DFT results

crystal & space group & system & functional & remark & result \\
\hline
D022 titanium trialuminide & - & +1.5% biaxial strain in the (001) plane & DFT (LDA) & - & D(E) averaged from about 0.2 eV below to about 0.2 eV above E$_F$ 0.491 states/eV per atom; avg. Fermi velocity v$_F$ 4.193 10⁵ m/s \\
Mo$_6$NiRh & No. 200 & +2% biaxial strain in the (110) plane, other dimensions held & DFT (LDA) & - & D(E) averaged from about 0.2 eV below to about 0.2 eV above E$_F$ 1.326 states/eV per atom \\
molybdenum diboride & No. 194 & - & DFT (LDA) & - & D(E) averaged from about 0.2 eV below to about 0.2 eV above E$_F$ 0.215 states/eV per atom \\
HfMoCN & No. 156 & +6.75% shear strain between [11-20] and [0001] & optB88-vdW & - & D(E) averaged from about 0.2 eV below to about 0.2 eV above E$_F$ 0.379 states/eV per atom; avg. Fermi velocity v$_F$ 3.790 10⁵ m/s \\
KHgCl$_3$ & No. 221 & at 1 GPa & DFT-PBE & - & D(E) averaged from about 0.2 eV below to about 0.2 eV above E$_F$ 0.077 states/eV per atom \\
NaCl-type tin antimonide & - & +1.6% biaxial strain in the (001) plane & LDA (VWN) & - & D(E) averaged from about 0.2 eV below to about 0.2 eV above E$_F$ 0.478 states/eV per atom; avg. Fermi velocity v$_F$ 13.04 10⁵ m/s \\
HfVSi$_4$ & No. 38 & at 20 GPa & DFT-PBE & - & D(E) averaged from about 0.2 eV below to about 0.2 eV above E$_F$ 0.505 states/eV per atom \\
VWS2Se2 & - & sheet & DFT-r2SCAN & - & D(E) averaged from about 0.2 eV below to about 0.2 eV above E$_F$ 0.515 states/eV per atom \\
TiMoTe$_2$Se$_2$ & No. 187 & - & PBE+D3(BJ) & - & D(E) averaged from about 0.2 eV below to about 0.2 eV above E$_F$ 0.504 states/eV per atom \\
Y$_2$PCl$_3$ & No. 123 & -4.5% biaxial strain in the (100) plane & DFT-r2SCAN & - & D(E) averaged from about 0.2 eV below to about 0.2 eV above E$_F$ 0.159 states/eV per atom \\
MnTi$_2$ZrO$_6$ & No. 146 & - & DFT-PBEsol & doubtful & D(E) averaged from about 0.2 eV below to about 0.2 eV above E$_F$ 0.273 states/eV per atom; spin polarisation in the vicinity of the Fermi level -84.97 %; largest local spin magnetic moment μ$_{spin}$ 4.077 μ_B \\
nickel disilicide & No. 225 & - & WC & - & D(E) averaged from about 0.2 eV below to about 0.2 eV above E$_F$ 0.293 states/eV per atom; avg. Fermi velocity v$_F$ 6.659 10⁵ m/s \\
TaW & No. 65 & - & DFT-r2SCAN & - & D(E) averaged from about 0.2 eV below to about 0.2 eV above E$_F$ 0.723 states/eV per atom; avg. Fermi velocity v$_F$ 6.572 10⁵ m/s \\
B2 NiMn & Pm-3m & - & DFT-r2SCAN & - & D(E) averaged from about 0.2 eV below to about 0.2 eV above E$_F$ 0.487 states/eV per atom; avg. Fermi velocity v$_F$ 4.908 10⁵ m/s; spin polarisation in the vicinity of the Fermi level -37.09 %; largest local spin magnetic moment μ$_{spin}$ 3.823 μ_B \\
BiPd & No. 194 & - & DFT-PBE & - & D(E) averaged from about 0.2 eV below to about 0.2 eV above E$_F$ 0.490 states/eV per atom \\
WVSb$_2$ & No. 187 & - & rSCAN & - & D(E) averaged from about 0.2 eV below to about 0.2 eV above E$_F$ 0.392 states/eV per atom; avg. Fermi velocity v$_F$ 3.800 10⁵ m/s; spin polarisation in the vicinity of the Fermi level 36.49 %; largest local spin magnetic moment μ$_{spin}$ 1.186 μ_B \\